Crystal	Space group	Case	measured	Functional	Remark	Result
Pb4S2SeTe	I-4m2, no. 119	at 1.5 GPa	-	HISS	-	calculated minimum direct band gap 0.478 eV
InGa2AlSb4	P-42m, no. 111	+2% biaxial strain in the (001) plane	-	HSE06	-	calculated minimum direct band gap 0.472 eV; strain energy 6.098 meV per atom; average in-plane normal stress (+ tensile, − compressive) 1.565 GPa
Na3AlP2	Ibam, no. 72	-	-	PBE0	-	calculated minimum direct band gap 2.970 eV
ordered AlP0.5Sb0.5	Pmc21, no. 26	-	-	CAM-B3LYP	-	calculated minimum direct band gap 4.150 eV
In3Ga4As7	R3m, no. 160	-	-	TM	doubtful: the gap is so narrow that the bands may be crossed or inverted	calculated minimum direct band gap 0.060 eV
h-magnesia	-	-1.5% biaxial strain in the (11-20) plane	unstrained MgO (rock salt, Fm-3m): band gap = 7.7 eV	TPSSh	-	calculated minimum direct band gap 4.426 eV; strain energy 3.143 meV per atom; average in-plane normal stress (+ tensile, − compressive) -2.844 GPa
CsInBr2	R-3m, no. 166	-	-	PBEsol	-	calculated minimum direct band gap 2.706 eV
InB3N4	P-43m	+2% biaxial strain in the (111) plane, other dimensions held	-	LDA (VWN)	-	calculated minimum direct band gap 3.222 eV
Al2SeSTe	Cc, no. 9	on the lattice of Ga2SeSTe	-	HSE06	-	calculated minimum direct band gap 3.568 eV
Y2Se3	C2/m	+3% biaxial strain in the (001) plane, other dimensions held	-	HSE06	-	calculated minimum direct band gap 2.564 eV; strain energy 16.30 meV per atom; average in-plane normal stress (+ tensile, − compressive) 2.812 GPa
GaAlB2N4	R3m, no. 160	-0.5% biaxial strain in the (0001) plane	-	HSE06	-	calculated minimum direct band gap 5.019 eV
GeSiC2	R3m	+0.5% uniaxial strain along [0001]	-	HSE06	-	calculated minimum direct band gap 2.934 eV
ordered Mg0.75Zn0.25Te	P-43m, no. 215	-	-	r²SCAN	-	calculated minimum direct band gap 2.419 eV
In3AlP3As	Amm2, no. 38	+1.2% biaxial strain in the (010) plane	-	r²SCAN	-	calculated minimum direct band gap 1.172 eV
SnGe4S2Te3	Cm, no. 8	-	-	N12-SX	-	calculated minimum direct band gap 0.619 eV
YGa6AlN8	P-42m, no. 111	-	-	HSE06	-	calculated minimum direct band gap 3.342 eV